With DFT (r2SCAN), we obtain for HfMn6Ge6 (space group P6/mmm) a first moment of the normalized hafnium partial phonon density of states of 107 1/cm, a first moment of the normalized manganese partial phonon density of states of 237 1/cm and a first moment of the normalized germanium partial phonon density of states of 174 1/cm. Calculations on NH3BH3 (space group Cmc21) with r2SCAN+rVV10 yield a constant-volume specific heat capacity at 298 K of 2.21 kJ/(kg K). Calculations on VO(OH)2 (space group C2/c) with r2SCAN+U+rVV10 and HSE06 yield a strongest infrared line wavenumber of 3092 1/cm, an absolute infrared intensity of the most intense band of 4204 km/mol, a sum of IR intensities of 9883 km/mol and a maximum polar-mode LO frequency ωLO of 3300 1/cm. Calculations on NdTaO4 (space group C2/c) (at 600 K) with DFT (r2SCAN) yield an intragranular κ_lat along the a axis (grain size 100 nm) of 2.4 W m⁻¹ K⁻¹, a lattice contribution to the thermal conductivity along b within one grain of size 100 nm of 1.8 W m⁻¹ K⁻¹ and an intragrain lattice thermal conductivity along c for a grain size of 100 nm of 2.5 W m⁻¹ K⁻¹. With DFT (r2SCAN), we obtain for Cs3AsO4 (space group Pnma) a Fröhlich polaron constant α of conduction electrons of 3.76, a polaron binding energy for electrons of 111 meV, an e⁻ polaron eff. mass of 1.0 m0, a dimensionless Fröhlich hole–phonon coupling constant of 12.4 and an effective LO phonon energy ħω_LO of 28 meV. Calculations on CoVO4 (space group Cmcm) with r2SCAN+U yield a phonon free energy at 50 K of 84 meV atom⁻¹, a phonon free energy at 100 K of 83 meV atom⁻¹, a phonon free energy at 200 K of 78 meV atom⁻¹, a phonon free energy at 298 K of 67 meV atom⁻¹, a phonon free energy at 600 K of -1 meV atom⁻¹ and a phonon free energy at 1000 K of -144 meV atom⁻¹. With r2SCAN with spin–orbit coupling, we obtain for n-type carriers in Y3BiO7 (space group P-1) a thermopower at 900 K for a doping level of 1e+18 cm⁻³ of -622 μV/K, a thermopower at 900 K for a doping level of 1e+19 cm⁻³ of -424 μV/K, a thermopower at 900 K for a doping level of 1e+20 cm⁻³ of -233 μV/K and a thermopower at 900 K for a doping level of 1e+21 cm⁻³ of -75 μV/K. With hybrid DFT (HSE06), we obtain for rock-salt CsBr (space group Fm-3m) a high-frequency dielectric constant ε∞ of 2.47, a refractive index n of 1.57, a birefringence Δn of 0.000, a normal-incidence reflectivity from ε∞ of 0.049 and an αe of 7.40 Å³ per formula unit. Experimentally, CsBr (Pm-3m) has an electronic permittivity of 2.78 and a refractive index of 1.709 (single crystal, at 500 nm, 298 K). Calculations on n-type carriers in Ba2Bi2O7 (space group Imma) with HSE06 with spin–orbit coupling yield a thermopower at 900 K for a doping level of 1e+18 cm⁻³ of -497 μV/K, a thermopower at 900 K for a doping level of 1e+19 cm⁻³ of -302 μV/K and a thermopower at 900 K for a doping level of 1e+20 cm⁻³ of -129 μV/K. Calculations on Bi4Te3Se3 (space group Cm) with r2SCAN+rVV10 yield a first moment of the normalized bismuth partial phonon density of states of 72 1/cm, a first moment of the normalized tellurium partial phonon density of states of 96 1/cm and a first moment of the normalized selenium partial phonon density of states of 113 1/cm. Calculations on InSe3 (space group P1) with r2SCAN with spin–orbit coupling (remark: The undoped crystal's own electrons and holes change the coefficient by 10 μV/K or more up to 10¹⁹ per cm³ at 900 K, and the second set's often at heavier doping and lower temperature too. Those values, of which some even have their sign reversed, hang on the gap, and on giving electrons and holes the same relaxation time. r2SCAN usually makes a gap too narrow. HSE06 gives these bands a gap of 1.40 eV) yield a ratio of electrical conductivity to relaxation time at 600 K without doping of 0.0014 ×10¹⁸ per Ω m s and a ratio of electrical conductivity to relaxation time at 900 K without doping of 0.044 ×10¹⁸ per Ω m s. With HSE06 with spin–orbit coupling, we obtain for n-type carriers in CdSnAsP (space group Cc) a peak thermoelectric power factor per relaxation time at 300 K of 0.92 ×10¹⁰ W/(m K² s), a peak thermoelectric power factor per relaxation time at 600 K of 2.5 ×10¹⁰ W/(m K² s) and a peak thermoelectric power factor per relaxation time at 900 K of 4.9 ×10¹⁰ W/(m K² s). With DFT (r2SCAN), we obtain for MoO3 (space group P63/m) (evaluated at temperature T = 300 K) a median MFP of heat-carrying phonons of 23 nm, a median phonon group velocity (heat-carrying modes) of 2.7 km s⁻¹ and a median relaxation time τ of the heat carriers of 8.1 ps. With DFT (r2SCAN), we obtain for CaZn2As2 (space group P-3m1) an isotropic average of the static dielectric tensor of 19.1, a mean polar optical phonon energy of 30 meV and an average phonon energy of 19 meV. With DFT (r2SCAN), we obtain for RhZn (space group Pm-3m) a dimensionless electron–phonon coupling (EPC) strength λ of 0.21, a proportion of the total e-ph coupling strength λ carried by the three lowest-lying branches of 85 %, a superconducting transition temperature of 0.00 K, a superconducting critical temperature Tc (anisotropic calculation) of 0.00 K, a γ (with electron-phonon mass enhancement) of 2.5 mJ/(K² mol of formula units) and a total DOS at the Fermi level (both spins) of 0.45 per eV per atom. With r2SCAN with spin–orbit coupling, we obtain for Ag2GeTeO6 (space group R3) (remark: The undoped crystal's own electrons and holes change the coefficient by 10 μV/K or more up to 10¹⁸ per cm³ at 600 K and up to 10¹⁹ at 900 K, and the second set's often at heavier doping and lower temperature too. Those values, of which some even have their sign reversed, hang on the gap, and on giving electrons and holes the same relaxation time. r2SCAN usually makes a gap too narrow. HSE06 gives these bands a gap of 1.97 eV) a ratio of electrical conductivity to relaxation time at 600 K without doping of 0.0059 ×10¹⁸ per Ω m s and a ratio of electrical conductivity to relaxation time at 900 K without doping of 0.14 ×10¹⁸ per Ω m s.